First-principles data

compound; space group; case; functional; remark; substitution energy [eV]
Mn2NiO8; -; Tc substituting for Mn in a sheet, 1 in 6; r2SCAN+rVV10; -; -1.39
Co9MoWTa; R3m; Nb replacing Ta (Nb_Ta), 1 in every 4 substituted; DFT-LDA; doubtful: it includes the strain energy of another functional's geometry; 0.34